{"compound": "orthorhombic PdHfSi(001) surface", "space_group": "Pnma", "system": "15.0 Å slab", "method": "PBEsol", "surface energy [J/m²]": 2.63}
{"compound": "orthorhombic Al4GaAs5(100) surface", "space_group": "Imm2", "system": "6.1 Å slab", "method": "RPBE", "electron affinity [eV]": 4.77}
{"compound": "NaGa4", "space_group": "I4/mmm", "system": "W substituting for Na, 1 in 5", "method": "PW91", "remark": "doubtful: it includes the strain energy of another functional's geometry", "substitution energy [eV]": 3.17}
{"compound": "hcp Zn", "space_group": "P63/mmc", "system": "(10-10) surface, 9.1 Å film", "method": "LDA", "density of states within about 0.4 eV of the Fermi level [states/eV per atom]": 0.317}
{"compound": "trigonal PtSSe", "space_group": "P3m1", "method": "PBEsol", "density of states within about 0.4 eV of the Fermi level [states/eV per atom]": 0.199}
{"compound": "monoclinic CdSb4(001) surface", "space_group": "P21/c", "system": "13.6 Å slab", "method": "PBE", "ionization potential [eV]": 4.66}
{"compound": "tetragonal Ni2HfSi2(100) surface", "space_group": "I4/mmm", "system": "7.4 Å slab", "method": "r2SCAN", "work function [eV]": 4.73}
{"compound": "cubic In3La(111) surface", "space_group": "Pm-3m", "system": "5.4 Å slab", "method": "PBE", "density of states within about 0.2 eV of the Fermi level [states/eV per atom]": 0.541}